| compound | symmetry | case | theory | result |
|---|---|---|---|---|
| KTi2F7 | I4/mmm | - | r2SCAN | ρ_calc 3.50 g cm⁻³; energy relative to competing phases 55 meV per atom; cohesive energy (E_coh) 5.15 eV atom⁻¹ |
| Ba2Pt10Ag2Hg5 | C2 | - | r2SCAN | formation energy from the elements -0.36 eV atom⁻¹ |
| Tc2RuPd | P63/mmc | - | r2SCAN | bulk modulus B0 286 GPa |
| barium monoferrite | Cmc21 | double counting: following, kelvin: 600 | PBEsol+DMFT at 600 K | magnetic-ion PDOS normalized to the total DOS at the poorer DMFT gap edge (0 when the gap is absent or determined by a wide band) 44 % |
| Tl2TcCl6 | Fm-3m | - | HSE06 | calculated min. direct gap 3.07 eV |
| LuIr3B | Pm-3m | - | r2SCAN | atomic volume 14.5 Å3/atom |
| NaCaSb | P63/mmc | - | r2SCAN+rVV10 | atomic volume 27.9 Å3/atom |
| tin thiohypodiphosphate | P-31c | - | HSE06 | calculated band-gap energy 1.49 eV |
| CrNiSi | Imma | - | r2SCAN | net spin moment 0.00 μB/atom |
| Cs5Rb3Pt4 | Pm | - | r2SCAN | atomic volume 38.4 Å3/atom |
| RbAu2SbP2 | C2/c | - | r2SCAN+rVV10 | ρ_calc 7.43 g cm⁻³; cohesive energy (E_coh) 3.33 eV atom⁻¹ |
| Cr2CF2 | P63mc | - | r2SCAN+rVV10 | formation energy from the elements -1.63 eV atom⁻¹ |